gas-phase reaction InCl2I → InCl2 + I; a collision-limit estimate on ωB97M-V//PBE0-D3(BJ) (remark: not checked against measurements); log10 of an upper bound on the high-pressure rate constant in s⁻¹ at 200 °C -10.6; log10 of an upper bound on the high-pressure rate constant in s⁻¹ at 300 °C -5.8; log10 of an upper bound on the high-pressure rate constant in s⁻¹ at 400 °C -2.5
the gas-phase reaction Cu(iPr-fmd)2 → Cu(iPr-fmd) + iPr-fmd, iPr-fmd: N,N'-diisopropylformamidinato; a collision-limit estimate on r2SCAN-D4//PBE0-D3(BJ) (remark: not checked against measurements); log10 of an upper bound on the high-pressure rate constant in s⁻¹ at 200 °C -10.0; log10 of an upper bound on the high-pressure rate constant in s⁻¹ at 300 °C -4.5; log10 of an upper bound on the high-pressure rate constant in s⁻¹ at 400 °C -0.7
gas-phase reaction Ti(CH2tBu)Cl3 → TiCl3 + CH2tBu; a collision-limit estimate on CCSD(T)//PBE0-D3(BJ) (remark: not checked against measurements); log10 of an upper bound on the high-pressure rate constant in s⁻¹ at 200 °C -4.9; log10 of an upper bound on the high-pressure rate constant in s⁻¹ at 300 °C -0.6; log10 of an upper bound on the high-pressure rate constant in s⁻¹ at 400 °C 2.4
the gas-phase reaction WOCl4(NHMe2) → WOCl4 + HNMe2; a collision-limit estimate on CCSD(T)//PBE0-D3(BJ) (remark: not checked against measurements); log10 of an upper bound on the high-pressure rate constant in s⁻¹ at 200 °C 6.8; log10 of an upper bound on the high-pressure rate constant in s⁻¹ at 300 °C 8.8; log10 of an upper bound on the high-pressure rate constant in s⁻¹ at 400 °C 10.3
the gas-phase reaction AlF3(PH3) → AlF3 + PH3; a collision-limit estimate on CCSD(T)//PBE0-D3(BJ) (remark: not checked against measurements); log10 of an upper bound on the high-pressure rate constant in s⁻¹ at 200 °C 8.2; log10 of an upper bound on the high-pressure rate constant in s⁻¹ at 300 °C 9.7; log10 of an upper bound on the high-pressure rate constant in s⁻¹ at 400 °C 10.7
the gas-phase reaction Si(OMe)4 → Si(OMe)3 + OMe; a collision-limit estimate on ωB97M-V//PBE0-D3(BJ) (remark: not checked against measurements); log10 of an upper bound on the high-pressure rate constant in s⁻¹ at 200 °C -37.7; log10 of an upper bound on the high-pressure rate constant in s⁻¹ at 300 °C -27.7; log10 of an upper bound on the high-pressure rate constant in s⁻¹ at 400 °C -20.7
gas-phase reaction CoCp(CO)(OH2) → CoCp(OH2) + CO; a collision-limit estimate on ωB97M(2)//PBE0-D3(BJ) (remark: not checked against measurements; a ground state's spin is unsure); log10 of an upper bound on the high-pressure rate constant in s⁻¹ at 200 °C 0.8; log10 of an upper bound on the high-pressure rate constant in s⁻¹ at 300 °C 3.7; log10 of an upper bound on the high-pressure rate constant in s⁻¹ at 400 °C 5.7
gas-phase reaction SiH2(C2H4) → SiH2 + C2H4; a collision-limit estimate on ωB97M(2)//PBE0-D3(BJ) (remark: not checked against measurements); log10 of an upper bound on the high-pressure rate constant in s⁻¹ at 200 °C -2.9; log10 of an upper bound on the high-pressure rate constant in s⁻¹ at 300 °C 0.8; log10 of an upper bound on the high-pressure rate constant in s⁻¹ at 400 °C 3.3
gas-phase reaction HfEt2 → HfEt + Et; a collision-limit estimate on ωB97M-V//PBE0-D3(BJ) (remark: not checked against measurements); log10 of an upper bound on the high-pressure rate constant in s⁻¹ at 200 °C -11.1; log10 of an upper bound on the high-pressure rate constant in s⁻¹ at 300 °C -5.8; log10 of an upper bound on the high-pressure rate constant in s⁻¹ at 400 °C -2.1
the gas-phase reaction CuMe → Cu + Me; a collision-limit estimate on ωB97M-V//PBE0-D3(BJ) (remark: not checked against measurements); log10 of an upper bound on the high-pressure rate constant in s⁻¹ at 200 °C -10.7; log10 of an upper bound on the high-pressure rate constant in s⁻¹ at 300 °C -6.1; log10 of an upper bound on the high-pressure rate constant in s⁻¹ at 400 °C -2.8
gas-phase reaction FeCp2 → FeCp + Cp; a collision-limit estimate on PBE0-D3(BJ) (remark: not checked against measurements; a ground state's spin is unsure); log10 of an upper bound on the high-pressure rate constant in s⁻¹ at 200 °C -18.9; log10 of an upper bound on the high-pressure rate constant in s⁻¹ at 300 °C -11.6; log10 of an upper bound on the high-pressure rate constant in s⁻¹ at 400 °C -6.5
gas-phase reaction AsCl2Br → AsCl2 + Br; a collision-limit estimate on ωB97M-V//PBE0-D3(BJ) (remark: not checked against measurements); log10 of an upper bound on the high-pressure rate constant in s⁻¹ at 200 °C -9.9; log10 of an upper bound on the high-pressure rate constant in s⁻¹ at 300 °C -5.3; log10 of an upper bound on the high-pressure rate constant in s⁻¹ at 400 °C -2.1
gas-phase reaction AlMe2(OH) → AlMe2 + OH; a collision-limit estimate on r2SCAN-D4//PBE0-D3(BJ) (remark: not checked against measurements); log10 of an upper bound on the high-pressure rate constant in s⁻¹ at 200 °C -40.7; log10 of an upper bound on the high-pressure rate constant in s⁻¹ at 300 °C -30.5; log10 of an upper bound on the high-pressure rate constant in s⁻¹ at 400 °C -23.4
gas-phase reaction BMeCl2 → BCl2 + Me; a collision-limit estimate on ωB97M(2)//PBE0-D3(BJ) (remark: not checked against measurements); log10 of an upper bound on the high-pressure rate constant in s⁻¹ at 200 °C -31.3; log10 of an upper bound on the high-pressure rate constant in s⁻¹ at 300 °C -22.6; log10 of an upper bound on the high-pressure rate constant in s⁻¹ at 400 °C -16.5
gas-phase reaction Fe(CO)4(SMe2) → Fe(CO)4 + Me2S; a collision-limit estimate on ωB97M-V//PBE0-D3(BJ) (remark: not checked against measurements; unsure, as CCSD(T) disagrees; a ground state's spin is unsure); log10 of an upper bound on the high-pressure rate constant in s⁻¹ at 200 °C 8.3; log10 of an upper bound on the high-pressure rate constant in s⁻¹ at 300 °C 10.4; log10 of an upper bound on the high-pressure rate constant in s⁻¹ at 400 °C 11.8
gas-phase reaction Ta(NtBu)(OH)3 → Ta(NtBu)(OH)2 + OH; a collision-limit estimate on PBE0-D3(BJ) (remark: not checked against measurements); log10 of an upper bound on the high-pressure rate constant in s⁻¹ at 200 °C -36.5; log10 of an upper bound on the high-pressure rate constant in s⁻¹ at 300 °C -26.8; log10 of an upper bound on the high-pressure rate constant in s⁻¹ at 400 °C -19.9